Calculated properties

formula; system; theory; remark; result
wz-ZnS with a cation-site Mg concentration of 50%; 0 GPa, one Zn₂₄Mg₂₄S₄₈ quasirandom supercell, spatially uniform +P to −P switching through P6_3/mmc; GGA-PBEsol; not checked against measurements; "barrier height for polarization switching 180.2 meV per formula unit; total energy change on polarization reversal with the dopant configuration frozen 0.1 meV per formula unit"
polar orthorhombic (Pca21) Hf₀.₅Zr₀.₅O₂ with Se on 6.25% of the anion sites; fully relaxed, one Hf₁₆Zr₁₆O₆₀Se₄ SQS, uniform shift-across (SA) switching path through Pbcm, O passing through the cation planes; GGA-PBEsol; not checked against measurements; "barrier height for polarization switching 56.4 meV per formula unit; total energy change on polarization reversal with the dopant configuration frozen 9.1 meV per formula unit; ½ΔP on switching, c-axis component 52.4 μC/cm2"